First-principles data

Task: estimate the DFT-PBEsol result for a (010)-oriented surface of RhIr2Cr (Ama2, no. 40) (9.3 Å thick film).
Answer: net moment 0.18 μB per atom

Task: estimate the DFT-PBEsol result for a (001)-oriented surface of Co2Cr (Cmcm, no. 63) (9.8 Å thick film) (remark: doubtful).
Answer: net moment 0.21 μB per atom

Q: What does DFT (LDA) give for the (100) surface of ZrMnGe2 (P4/nmm) (11.2 Å film)?
A: The net moment is 0.66 μB per atom.

Q: What does PBEsol+SOC give for the (100) surface of MoCr3Rh4 (I4/mmm) (3.7 Å film) (remark: not the ground state; doubtful: the run may have ended in a false, metastable or unconverged electronic or spin state)?
A: The net moment is 0.89 μB per atom.

Task: estimate the DFT-r2SCAN result for Ni5PdFe4 (Pmmm, no. 47).
Answer: net moment 1.54 μB per atom

Task: estimate the HLE17 result for ZnMoF6 (C2/m).
Answer: net moment 0.25 μB per atom

Q: What does DFT-HSE06 give for a (110)-oriented surface of NiSbO2 (C222_1, no. 20) (8.8 Å thick film)?
A: The net moment is 0.25 μB per atom.

Q: What does HSE06+D3(BJ) give for an atomically thin sheet of neptunyl fluoride (R-3m, no. 166) (1-layer slab)?
A: The net moment is 0.20 μB per atom.

Task: estimate the HISS result for the (110) surface of FeCo2Ni (P4mm) (5.2 Å film).
Answer: net moment 1.91 μB per atom

Q: What does DFT-PBEsol give for the (11-20) surface of CoPt2Cu (R3m) (4.0 Å film)?
A: The net moment is 0.72 μB per atom.

Q: What does DFT-HSE06 give for Co4MoNb (P-3m1, no. 164) (remark: doubtful)?
A: The net moment is 1.45 μB per atom.

Task: estimate the PBEsol+U result for MnPbLi2Cl6 (R-3, no. 148).
Answer: net moment 0.50 μB per atom